| Formula | Symmetry | Method | Remark | Result |
|---|---|---|---|---|
| orthorhombic La3Co2Ga2 | Immm | DFT (r2SCAN) | - | log moment slope with log volume 1.96; hydrostatic bulk modulus 56.9 GPa |
| tetragonal CoRhPt2 | P4/mmm | DFT (r2SCAN) | - | volume 14 Å³/atom |
| triclinic CuZnW2O8 | P1 | r2SCAN+U | - | field gradient Vzz (Cu) -21.8 ×10²¹ V/m²; field gradient's asymmetry (Cu) 0.11; quadrupole coupling size (Cu) 116 MHz; highest NQR line (Cu) 58.1 MHz; field gradient Vzz (Zn) 3.91 ×10²¹ V/m²; field gradient's asymmetry (Zn) 0.35 |
| triclinic Sm(IO3)3·2H2O | P-1 | r2SCAN+rVV10 | 4f levels left out | gap slope with pressure -86.4 meV/GPa; calculated gap slope with log volume 2.60 eV; calculated least direct gap slope with log volume 2.30 eV; hydrostatic bulk modulus 30.1 GPa |
| Ni5GaS | P4/mmm | DFT (r2SCAN) | - | quadrupole coupling size (S) 3.85 MHz; highest NQR line (S) 1.92 MHz |
| monoclinic CuPtSe4 | C2/m | r2SCAN+rVV10 | - | mean Bader basin volume (Cu) 11.9 Å³; mean Bader basin volume (Pt) 17.6 Å³; mean Bader basin volume (Se) 21.6 Å³ |
| monoclinic RbSrTiCl6 | Cc | r2SCAN+U+rVV10 | - | nearest neighbours (Ti–Cl) 2.41 Å; nearest neighbours (Sr–Cl) 2.95 Å; nearest neighbours (Rb–Cl) 3.15 Å |
| tetragonal V5Fe4Co | P4/mmm | r2SCAN+SOC | - | orbital moments (spins along c, Co) 0.035 μB; orbital moments (spins along a, Co) 0.037 μB |
| monoclinic CsTlBeBr4 | P21/m | r2SCAN shifted to the HSE06 gap+SOC | - | refractive index at long wavelengths 1.91; electronic permittivity 3.64; refractive index at 589 nm 1.96; birefringence at long wavelengths 0.052; birefringence at 589 nm 0.064; Abbe number 23 |
| PbHg3Br8 | C2/m | r2SCAN+rVV10 | - | volume 32 Å³/atom |
| K2NaIn3I6 | C2/m | r2SCAN+rVV10 | - | quadrupole coupling size (Na) 1.29 MHz; highest NQR line (Na) 0.646 MHz |
| Ni15IrGe4 | P4/mmm | DFT (r2SCAN) | - | nearest neighbours (Ni–Ge) 2.49 Å; nearest neighbours (Ni–Ni) 2.50 Å; nearest neighbours (Ni–Ir) 2.51 Å |